AlBAs2 (P-4m2) (+0.5% uniaxial strain along [100]) was studied in DFT (PBEsol), where its shear modulus (Hill average) equals 61.72 GPa, its Young's modulus (Hill average) equals 152.1 GPa, its energy relative to the unstrained cell equals 0.220 meV/atom, its uniaxial stress, positive in tension equals 0.811 GPa and its Poisson's ratio (Hill average) equals 0.232.

Na3Li (Fm-3m) was studied in DFT (PBEsol), where its bulk modulus equals 9 GPa.